r2SCAN meta-GGA run on Ta4Zn5 (space group I4/mmm, No. 139) finished: unscreened plasma energy of free electrons = 4.64 eV, least unscreened plasma energy over polarisations = 3.52 eV, lowest plasmon = 17.92 eV, sunlight absorbed by an opaque piece = 45 %, daylight through a 10 nm film = 24 %, width of hyperbolic range = 0.00 eV
r2SCAN meta-GGA run on Pt2MnAl (space group I4/mmm, No. 139) finished: field gradient Vzz (Mn) = 0.35 ×10²¹ V/m², field gradient's asymmetry (Mn) = 0.00, quadrupole coupling size (Mn) = 2.77 MHz, highest NQR line (Mn) = 0.831 MHz, field gradient Vzz (Al) = -0.04 ×10²¹ V/m²